Computed values

Compound  Case  Method  Remark  Adsorption energy before reaction (negative if bound) [eV]  Energy of the separated products relative to the separated reactants [eV]  pre-desorption reaction energy, from separated reactants to adsorbed products [eV]  Desorption energy E_des (gaseous product) [eV]
chlorine-covered silicon (001)-2×1 surface with its in-plane lattice parameter changed by −1.5%  reaction H2(g) + Cl* → H* + HCl(g) (exchange with a surface group; the two bonds swap partners) at a surface Si atom, 2.29 nm² surface cell  r²SCAN+rVV10  not checked against measurements  -0.03  0.76  0.62  0.14